First-principles data

According to G0W0@r²SCAN, Li(CF4)3(PF6) [P-1] has a theoretical lowest direct energy gap at the G0W0 level including spin–orbit interaction of 13.59 eV and a theoretical Eg,dir − Eg (G0W0+SOC) of 0.02 eV.
At the G0W0@r²SCAN (with r²SCAN's spin-orbit coupling added) level, Ba2GeTe2Se2 [P21/m] shows a theoretical lowest direct energy gap at the G0W0 level including spin–orbit interaction of 1.96 eV and a theoretical Eg,dir − Eg (G0W0+SOC) of 0.00 eV.
At the G0W0@r²SCAN (with r²SCAN's spin-orbit coupling added) level, SbBrCl6 [C2/m, No. 12] shows a theoretical lowest direct energy gap at the G0W0 level including spin–orbit interaction of 3.66 eV and a theoretical Eg,dir − Eg (G0W0+SOC) of 0.11 eV.
At the G0W0@r²SCAN (with r²SCAN's spin-orbit coupling added) level, Bi4TeS5 [C2/m, No. 12] shows a theoretical lowest direct energy gap at the G0W0 level including spin–orbit interaction of 0.42 eV and a theoretical Eg,dir − Eg (G0W0+SOC) of 0.03 eV.
According to G0W0@r²SCAN (with r²SCAN's spin-orbit coupling added), NaSrSb [P63/mmc, No. 194] has a theoretical lowest direct energy gap at the G0W0 level including spin–orbit interaction of 1.56 eV and a theoretical Eg,dir − Eg (G0W0+SOC) of 0.49 eV.
According to G0W0@r²SCAN (with r²SCAN's spin-orbit coupling added), Ta3N5 [Cmcm] has a theoretical lowest direct energy gap at the G0W0 level including spin–orbit interaction of 2.46 eV and a theoretical Eg,dir − Eg (G0W0+SOC) of 0.24 eV.
According to G0W0@r²SCAN (with r²SCAN's spin-orbit coupling added), Ba5(BO3)3Cl [C2221, No. 20] has a theoretical lowest direct energy gap at the G0W0 level including spin–orbit interaction of 6.34 eV and a theoretical Eg,dir − Eg (G0W0+SOC) of 0.13 eV.
According to G0W0@r²SCAN (with r²SCAN's spin-orbit coupling added), gamma-CsPbI3 [Pnma, No. 62] has a theoretical lowest direct energy gap at the G0W0 level including spin–orbit interaction of 1.97 eV and a theoretical Eg,dir − Eg (G0W0+SOC) of 0.00 eV.
At the G0W0@r²SCAN (with r²SCAN's spin-orbit coupling added) level, PbTiO3 [Pcca, No. 54] shows a theoretical lowest direct energy gap at the G0W0 level including spin–orbit interaction of 4.24 eV and a theoretical Eg,dir − Eg (G0W0+SOC) of 0.00 eV.
At the G0W0@r²SCAN (with r²SCAN's spin-orbit coupling added) level, Ge4TeSe3 [R3m] shows a theoretical lowest direct energy gap at the G0W0 level including spin–orbit interaction of 0.36 eV and a theoretical Eg,dir − Eg (G0W0+SOC) of 0.06 eV.
At the G0W0@r²SCAN (with r²SCAN's spin-orbit coupling added) level, Te2SO7 [Pmn21, No. 31] shows a theoretical lowest direct energy gap at the G0W0 level including spin–orbit interaction of 5.80 eV and a theoretical Eg,dir − Eg (G0W0+SOC) of 0.10 eV.
At the G0W0@r²SCAN (with r²SCAN's spin-orbit coupling added) level, InAl3N4 [Cm] shows a theoretical lowest direct energy gap at the G0W0 level including spin–orbit interaction of 3.95 eV and a theoretical Eg,dir − Eg (G0W0+SOC) of 0.00 eV.